Simulation summary

C vacancy with added 3 H near the interface of nitrided SiO2 on the polar faces of 4H-SiC, 3.8 Å into the 4H-SiC from interface 1, the Si face, (0001), of 4H-SiC against nitrided SiO2
functional: r2SCAN
remark: one site in one model; one charge is only metastable; the same calculation in HSE06 missed its lab check
+3/+1 trap level above the valence band edge of 4H-SiC: -0.29 eV
+2/+1 trap level above the valence band edge of 4H-SiC: -1.27 eV